Simulation summary

formula; system; functional; remark; result
Si3Ge (P-4m2) with Ga on 12.5% of the Ge sites (1.5×10²¹ cm⁻³); ordered alloy, periodic array of neutral dopants, at the undoped r2SCAN lattice, no spin-orbit coupling; r2SCAN meta-GGA; not checked against measurements; "energy of the conduction valley at 0.33 of the way from Γ to Z relative to the band edge (undoped host) 0.189 eV; change on doping in the energy of the conduction valley at 0.33 of the way from Γ to Z relative to the band edge -0.024 eV"
Si3Ge:P (host space group P-4m2, [P] = 2.5×10²⁰ cm⁻³, 2.08% of Ge sites); periodically doped ordered alloy, neutral impurities, r2SCAN cell parameters from before doping, excluding SOC; r2SCAN meta-GGA; not checked against measurements; "energy of the conduction valley at 0.33 of the way from Γ to Z relative to the band edge (undoped host) 0.189 eV; change on doping in the energy of the conduction valley at 0.33 of the way from Γ to Z relative to the band edge 0.000 eV"
Si3Ge in the P-4m2 structure with 2.08% substitution of Si by Al (7.5×10²⁰ cm⁻³); ordered alloy, periodic array of neutral dopants, site beside 2 Si and 2 Ge, at the undoped r2SCAN lattice, site symmetry mm2, no spin-orbit coupling; LAK on r²SCAN geometries; "not checked against measurements; another form is close in energy, and other methods may prefer it"; "energy of the conduction valley at 0.33 of the way from Γ to Z relative to the band edge (undoped host) 0.156 eV; change on doping in the energy of the conduction valley at 0.33 of the way from Γ to Z relative to the band edge 0.003 eV"
Si3Ge (P-4m2) with N on 12.5% of the Ge sites (1.5×10²¹ cm⁻³); ordered alloy, periodic array of neutral dopants, at the undoped r2SCAN lattice, site symmetry m, no spin-orbit coupling; r2SCAN meta-GGA; "not checked against measurements; another form is close in energy, and other methods may prefer it"; energy of the conduction valley at 0.33 of the way from Γ to Z relative to the band edge (undoped host) 0.189 eV
Si3Ge (space group P-4m2) with 12.5% of the Ge atoms replaced by C (1.5×10²¹ cm⁻³); periodically doped ordered alloy, neutral impurities, r2SCAN cell parameters from before doping, excluding SOC; HSE06 on r²SCAN geometries; not checked against measurements; "energy of the conduction valley at 0.33 of the way from Γ to Z relative to the band edge (undoped host) 0.180 eV; change on doping in the energy of the conduction valley at 0.33 of the way from Γ to Z relative to the band edge -0.006 eV"
Si3Ge:P (host space group P-4m2, [P] = 7.5×10²⁰ cm⁻³, 2.08% of Si sites); ordered alloy, periodic array of neutral dopants, site beside 4 Si, at the undoped r2SCAN lattice, site symmetry -42m, no spin-orbit coupling; LAK on r²SCAN geometries; "not checked against measurements; another form is close in energy, and other methods may prefer it"; "energy of the conduction valley at 0.33 of the way from Γ to Z relative to the band edge (undoped host) 0.156 eV; change on doping in the energy of the conduction valley at 0.33 of the way from Γ to Z relative to the band edge -0.039 eV"
Si3Ge in the P-4m2 structure with 3.12% substitution of Ge by Sb (3.8×10²⁰ cm⁻³); periodically doped ordered alloy, neutral impurities, r2SCAN cell parameters from before doping, excluding SOC; LAK on r²SCAN geometries; not checked against measurements; "energy of the conduction valley at 0.33 of the way from Γ to Z relative to the band edge (undoped host) 0.156 eV; change on doping in the energy of the conduction valley at 0.33 of the way from Γ to Z relative to the band edge 0.036 eV"
Si3Ge (P-4m2) with Te on 2.08% of the Si sites (7.5×10²⁰ cm⁻³); ordered alloy, periodic array of neutral dopants, site beside 2 Si and 2 Ge, at the undoped r2SCAN lattice, site symmetry mm2, no spin-orbit coupling; LAK on r²SCAN geometries; "not checked against measurements; another form is close in energy, and other methods may prefer it"; "energy of the conduction valley at 0.33 of the way from Γ to Z relative to the band edge (undoped host) 0.156 eV; change on doping in the energy of the conduction valley at 0.33 of the way from Γ to Z relative to the band edge -0.099 eV"
Si3Ge (P-4m2) with C on 4.17% of the Si sites (1.5×10²¹ cm⁻³); ordered alloy, periodic array of neutral dopants, site beside 4 Si, at the undoped r2SCAN lattice, site symmetry -42m, no spin-orbit coupling; LAK on r²SCAN geometries; "not checked against measurements; another form is close in energy, and other methods may prefer it"; "energy of the conduction valley at 0.33 of the way from Γ to Z relative to the band edge (undoped host) 0.156 eV; change on doping in the energy of the conduction valley at 0.33 of the way from Γ to Z relative to the band edge 0.051 eV"
Si3Ge in the P-4m2 structure with 6.25% substitution of Ge by B (7.5×10²⁰ cm⁻³); periodically doped ordered alloy, neutral impurities, r2SCAN cell parameters from before doping, excluding SOC; HSE06 on r²SCAN geometries; not checked against measurements; "energy of the conduction valley at 0.33 of the way from Γ to Z relative to the band edge (undoped host) 0.179 eV; change on doping in the energy of the conduction valley at 0.33 of the way from Γ to Z relative to the band edge -0.024 eV"
Si3Ge in the P-4m2 structure with 6.25% substitution of Ge by Ga (7.5×10²⁰ cm⁻³); periodically doped ordered alloy, neutral impurities, r2SCAN cell parameters from before doping, excluding SOC; TASK on r²SCAN geometries; not checked against measurements; "energy of the conduction valley at 0.33 of the way from Γ to Z relative to the band edge (undoped host) 0.254 eV; change on doping in the energy of the conduction valley at 0.33 of the way from Γ to Z relative to the band edge -0.014 eV"
Si3Ge in the P-4m2 structure with 3.12% substitution of Ge by Sn (3.8×10²⁰ cm⁻³); periodically doped ordered alloy, neutral impurities, r2SCAN cell parameters from before doping, excluding SOC; HSE06 on r²SCAN geometries; not checked against measurements; "energy of the conduction valley at 0.33 of the way from Γ to Z relative to the band edge (undoped host) 0.180 eV; change on doping in the energy of the conduction valley at 0.33 of the way from Γ to Z relative to the band edge 0.005 eV"